First-principles data

Q: What does r2SCAN+rVV10 give for CsNaPbCl6 (space group P312)?
A: The modulus of the chlorine nuclear quadrupole coupling e²Qq/h is 37.4 MHz and the highest nuclear quadrupole resonance frequency of chlorine is 18.7 MHz.

Task: estimate the r²SCAN result for monoclinic La8CuAg2 (space group C2/m).
Answer: ρλ along the worst axis 29.3 ×10⁻¹⁶ Ω m²

Q: What does r²SCAN give for tetragonal ordered In0.75Al0.25 (space group P4/mmm)?
A: The bare conduction-electron plasma energy Ep is 10.01 eV, the lowest-energy plasmon is 11.64 eV, the plasmonic FOM (−Re ε/Im ε) at 633 nm is 3.5, the solar absorptance of an opaque sample is 8 %, the visible light transmittance of a 10 nm film is 13 % and the width of the hyperbolic frequency range is 0.00 eV.

Q: What does r²SCAN give for cubic SrNiSi (space group P213)?
A: The absorption cross section per particle volume (C_abs/V) for a small sphere immersed in water, 400 to 700 nm is 22 μm²/μm³ and the absorption cross section per particle volume (C_abs/V) for a small sphere immersed in water, 700 to 1350 nm is 5.6 μm²/μm³.